Computed values

a 3-layer stack of WSe2 in AbA BcB CbC stacking, sites lettered from the bottom, anions in capitals by optB86b-vdW (remark: not checked against measurements; sensitive to the choice of valence shells) -> Eb per interface 25.05 meV Å⁻²